DFT results

Within GGA-PBEsol, the (010) surface of Nb3Pd (Cmmm) (6.6 Å film) is found to have an E_vac − EF of 4.50 eV.